Simulation summary

Compound  Space group  Case  Functional  Remark  Result
CsNaTlPO₄  I4̄, No. 82  -  LDA  -  mean electron mass 1.97 m_e
Cd₅BeS₃Te₃  Cm, No. 8  -  MACE-MPA-0 (machine-learned potential)  -  lowest optical phonon at the zone centre (negative if imaginary) 27.72 cm⁻¹
Sc2Fe2CSn2  C2/m  spins ferromagnetic  LDA  doubtful: it includes the strain energy of another functional's geometry  energy of formation -0.4 eV/atom
Li₂CdSiSe₄  I4̄2m, No. 121  -  GGA-PBEsol  -  mean electron mass 0.19 m_e
Cd₄MgS₄Te  Imm2, No. 44  -  TASK  doubtful  hole mass (harmonic mean over directions) 0.595 m_e
Sr₂PbSb₂  Cmc2₁, No. 36  -  GGA-PBEsol  -  shear modulus (Hill average) 13.57 GPa; Young's modulus (Hill average) 35.68 GPa; Poisson's ratio (Hill average) 0.315; longitudinal speed of sound in a polycrystal 2.876 km/s; transverse speed of sound in a polycrystal 1.495 km/s
Cr₂AgCu  P4/mmm, No. 123  -  GGA-PBEsol  -  density of states within about 0.4 eV of the Fermi level 0.753 states/eV per atom; largest spin moment on one atom 2.563 μB
Mg₂CuAlTe₄  I4̄2m, No. 121  -  vdW-DF  -  hole mass (harmonic mean over directions) 0.541 m_e; shear modulus (Hill average) 15.96 GPa; Young's modulus (Hill average) 41.71 GPa; elastic constant C11 47.77 GPa; elastic constant C12 28.32 GPa